crystal & system & functional & remark & distance from Mo to its nearest atom [Å] \\
\hline
an extra Mo atom in hydrogenated amorphous silicon carbonitride (SiCN:H) with 21% H & charge +2, mean over cells' lowest sites & DFT-r2SCAN & this method missed its lab check; the glass is a bond-switching model; the guest binds to a flaw of the glass in some cells & 1.85 \\